Calculated properties

Q: What does r2SCAN give for the (110) surface of DySe (space group Fm-3m) (ending in DySe over DySe)?
A: The isotropic part of the surface stress tensor (positive for tension) is 1.3 N/m.

Task: estimate the r2SCAN+U result for a neutral O vacancy defect in CaTi₄O₈ (space group P-1, no. 2) (site 2i at 0.32 0.19 0.31, O-rich).
Answer: change in net magnetic moment 0.0 μ_B